First-principles data

[HSE06 ΔSCF on r2SCAN+rVV10 geometries] aminated m-HfO2(001) surface with bridging NH2 and bridging OH coverages of 3.8 and 3.8 nm⁻², respectively, Cl atom (in Cl3Hf; bonded to Hf; accepting an H bond from N; one of 2 alike) of the adsorbed product of the step N-H* + HfCl4 → N-HfCl3* + HCl, surface coverage 0.95 nm⁻² (remark: not checked against measurements; the surface is metastable, as it has a lower form; the product may have lower forms): Cl 2p3/2 core-level shift with respect to Hf-bound Cl in gaseous HfCl4 = -3.44 eV